First-principles data

Na2La2SeS3 in Cm was studied in DFT-r2SCAN, where its density equals 3.937 g/cm³, its mean distance to the nearest neighbour equals 2.933 Å, its lattice constant a equals 13.61 Å, its lattice constant b equals 4.260 Å, its lattice constant c equals 7.382 Å and its β of the conventional cell equals 100.4 °.
Within PET-OMat-S (machine-learned potential), Ga2Ag4La in I4/mmm is found to have a bulk modulus of 65 GPa.
Within vdW-DF-cx, AlCaF6 in Fm-3m is found to have an energy of formation of -3.20 eV/atom.
Within PET-OMat-S+D3(BJ) (machine-learned potential), ordered In0.75Ga0.25As0.5Sb0.5 in Cm is found to have a volume of 30.2 Å³/atom.
InZnAuBa in R3m was studied in WC, where its theoretical band gap equals 0.00 eV.
Within M06, magnesium boron nitride in P4/mmm (+1.2% uniaxial strain along [110]) is found to have a theoretical band gap of 2.39 eV.
Within HSEsol, Pd7Sb in Fm-3m is found to have a volume of 15.0 Å³/atom.
Within DFT-r2SCAN, CuAl3Co6W2 in I4mm is found to have a density of states within about 0.4 eV of the Fermi level of 0.648 states/eV per atom, a shear modulus (Hill average) of 129.9 GPa, a Young's modulus (Hill average) of 328.5 GPa, a highest zone-centre vibration of the computed cell of 430.4 cm⁻¹, a Poisson's ratio (Hill average) of 0.264 and a longitudinal speed of sound in a polycrystal of 6.289 km/s.
Within DFT-r2SCAN, Ag2CuC3N3S3 in Cm (+3.6% biaxial strain in the (001) plane, other dimensions held) (remark: without LO-TO splitting) is found to have a top optical phonon of 2192 cm-1.
Within DFT-r2SCAN, SnNbTiHf in P4mm is found to have a lattice constant a of 3.516 Å, a lattice constant c of 6.314 Å, a density of 9.321 g/cm³ and a mean distance to the nearest neighbour of 2.904 Å.
lonsdaleite (carbon) in P6_3/mmc was studied in GFN1-xTB (tight binding) (remark: without LO-TO splitting), where its top optical phonon equals 1330 cm-1. Experimentally, C (diamond, Fd-3m) has a highest zone-centre phonon of 1332 cm⁻¹ (single crystal, Raman).
TiWMoIr in F-43m was studied in DFT-r2SCAN, where its energy of formation equals -0.36 eV/atom.